- C1 N1 Ti2 [I41/amd, No. 141], Ge_C defect, ordered alloy: r2SCAN (remark: not checked against measurements) solution energy of Ge relative to bulk Ge and diamond 4.99 eV
- a free-standing (101) film of 6 cation layers cut from tetragonal (P42/nmc) ZrO2, indexed on a 3.6 × 3.6 × 5.2 Å cell, bare, doped with 1 La for Zr and 1 F for O per 45 Å² cell, dopants in the outermost cation layer: one-shot HSE06 on r2SCAN+rVV10 orbitals and geometries (remark: not checked against measurements) E_sol(La), hexagonal La2O3 and HF consumed, monoclinic ZrO2 and H2O released -2.759 eV per La
- HfO2(001) (monoclinic, clean surface), ordered monolayer of the alcohol C10H5F17O (R-OH → RO* + H*, R = 1H,1H,2H,2H-perfluorodecyl, H* on a surface anion), molecules packed at 2.53 per nm², 2 to a cell: optB88-vdW on rev-vdW-DF2 geometries (remark: this kind of calculation missed its lab check; such changes were mostly too negative; the surface may rebuild to a lower form) WF shift vs. uncoated substrate (flat-band vacuum-level step) -0.85 eV
- (111) face of bare palladium, ordered monolayer of the amine C18H39N (R-NH2 → RNH2*, R = octadecyl), molecules packed at 3.81 per nm², 1 to a cell: BEEF-vdW on rev-vdW-DF2 geometries (remark: not checked against measurements; r2SCAN+rVV10's magnetism here may be an artefact) reaction energy per molecule relative to the uncoated surface and gas-phase molecules (negative = favorable) -1.75 eV, work function of the surface without the monolayer 5.48 eV
- dysprosium oxide [Ia-3, No. 206], K_i defect: r2SCAN with HSE06 band edges (remark: a lower state may be missing; a further charge may be stable) highest stable charge state 1 e, lowest stable net charge 0.00 e
- 5-atom Au cluster on the bare InP(110) surface, minimum-energy configuration found, non-reacted with the surface: rev-vdW-DF2 (remark: the same calculation in r2SCAN+rVV10 missed its lab check; may include a change of the surface itself; rests on an intact structure that is metastable against reacting with the surface; the flat form isn't level) average adatom–adatom binding energy per atom of the cluster, isolated-adatom reference (positive = attractive) 0.52 eV, E_(N−1) + E1 − EN (adsorbed clusters and isolated adatom) 0.55 eV, energy per atom relative to the bulk metal 0.48 eV, binding energy per atom relative to free atoms (positive = bound) 2.89 eV, binding energy relative to separate adsorbed clusters of 3 and 2 atoms (positive if bound) 0.17 eV
- initially bare Ge(100), with buckled dimers (p(2×2)), then modified (added Cl: 9.4 per nm²), recoil ejection of GeCl3 from the surface, kick along the outward normal to the group GeCl3 as a whole, which has 1 Ge-Ge bond to the surface and whose Ge lies 1.39 Å below the highest atom, 1.28 nm² cell at 0 K, one trajectory after a recoil of 2.729 eV: r2SCAN molecular dynamics (remark: may be off, as the trajectory didn't conserve energy well) maximum substrate atom displacement at the moment of GeCl3 escape 0.62 Å
- quartz (silica) [P3221, No. 154], H_i-Al_Si, spin state with total moment 1 μB for defect charge +1 and 0 μB for defect charge 0: HISS mass-weighted displacement ΔQ between charge states +1 and 0 2.00 amu^½ Å, maximum ionic displacement between the +1 and 0 charge states 0.17 Å
- CO2 over fluorinated c-Y2O3(111) (bixbyite, 3.1 F_br per nm²), intact molecule, surface coverage 0.52 nm^-2: r2SCAN+rVV10 (remark: not checked against measurements) adsorption energy, negative when adsorption is favourable -1.35 eV
- reaction MoHCp2* → MoH(Cp)* + (Cp)* on Si-terminated Mo5Si3(110): harmonic transition-state theory on r2SCAN+rVV10//rev-vdW-DF2 (remark: the same calculation in rev-vdW-DF2 missed its lab check on barriers; the barrier may be far too high, as the path may not begin at the reactant's lowest pose) log10(kf/s⁻¹) at 200 °C 7.1, log10(kf/s⁻¹) at 300 °C 8.2, log10(kf/s⁻¹) at 400 °C 8.9, log10 of the backward rate constant in site⁻¹ s⁻¹ at 300 °C and unit coverages -0.8
- hydroxylated anatase TiO2(001), with 4.7 terminal OH per nm², Ti atom (in C4H11O3Ti; bonded to 3 O, and to 2 O of the surface) of the adsorbed product of the step O-Ti(OEt)3* + H2O → O-Ti(OH)(OEt)2* + EtOH (earlier: Ti(OEt)4 monomer binds at O-H and loses OEt as EtOH), coverage 0.78 per nm²: r2SCAN on r2SCAN+rVV10 geometries (remark: the real surface's full reconstruction is left out; the product may have lower forms) Q_Bader of Ti (ground state) 2.26 e, net Bader charge of the core-ionized titanium atom, core-hole charge included 2.06 e, screening electrons gained by the adsorbate with the core hole (Bader count, which overstates charge transfer) 0.50
- O vacancy with 2 added H atoms near the amorphous HfO2/amorphous SiO2 interface, depth in a-SiO2 = 0.8 Å, relative to interface 1: HSE06 (remark: one site in one model; a nearby site is lower; a lower state of another sort isn't counted; the passivant doesn't stay bonded at the defect; an unsure charge correction; not checked against measurements) energy required to remove 2 H as free atoms, with EF at the VBM of amorphous HfO2 9.93 eV
- the aqueous cleavage of the Al-N bond of AlCl2(H2O)-NHAl(OH)2(H2O) (a cluster model of AlN) by F⁻, 3 further explicit waters, etchant at 1 mol/L, a path on which the metal first binds the new group: B3LYP-D4/C-PCM (remark: this method missed its lab check; the metal has fewer neighbors than in many solids, so may react far more easily than its film; the metal may hold too few waters; ωB97M-V's barriers on metals are below measured ones; forms with a further bridge, which can be much lower, were left out) ΔG(lower → upper point) at T = 25 °C using the barrier-determining pair from ωB97M-V 44.6 kJ/mol
- GaN (hexagonal, P63mc) with 2.78% Hf occupancy on the Ga site (1.2×10²¹ cm⁻³), periodic charge-neutral doping, pristine r2SCAN lattice constants, SOC not included: HSE06 on r2SCAN geometries (remark: this method missed its lab check) band-filling shift of the absorption edge for as many electrons in the rigid bands of the dopant-free host 1.528 eV, rigid-band electron optical effective mass of the undoped host at equal carrier density 0.446 m_e, unscreened free-carrier plasma energy from rigid filling of the undoped host's conduction bands to the same electron concentration 1.94 eV
- O dangling bond (backed by one Al) with added H near the interface of amorphous Al2O3 on monolayer WSe2, depth in a-Al2O3 = 1.0 Å, relative to interface 2: r2SCAN+rVV10 (remark: one site in one model; a nearby site is lower; a lower state of another sort isn't counted; includes a wider rearrangement of the stack; the defect moves or rebonds away from this site; a lower structure may be missing; not checked against measurements) ΔE_rxn for passivation against H2 molecules at a mid-gap EF of monolayer WSe2 (negative exothermic) -1.51 eV
- S-doped InN (P63mc, 1.39% of N sites substituted, 4.5×10²⁰ cm⁻³), periodic charge-neutral doping, pristine r2SCAN lattice constants, SOC not included: LAK on r2SCAN geometries (remark: not checked against measurements) Fermi level relative to the conduction band minimum in the rigid-band model of the undoped host with the same number of electrons 1.178 eV, rigid-band DOS at EF of the host at the same n-type carrier concentration 1e+21 per eV per cm³